Calculated properties

| formula | symmetry | system | theory | result |
|---|---|---|---|---|
| monoclinic NiCo2Se4 | C2/m | (001) surface, 5.3 Å film | PET-OMat-S (machine-learned potential) | γ_surf 0.6 J/m2 |
| In2PAs | Cm | (010) surface, 6.3 Å film | DFT-PBEsol | CBM depth below vacuum 4.6 eV |
| AgAu₂InSb₂ | P4̄m2, no. 115 | neutral In vacancy, 24-atom supercell, referenced to the pure elements | DFT-r2SCAN | ΔEf 0.1 eV |
| Co₃AuSb₁₂ | R3̄, no. 148 | neutral antisite Au on the Sb sublattice (next to 2 Co), 32-atom supercell | DFT (LDA) | DOS within ~0.4 eV of EF 0.379 states/eV per atom |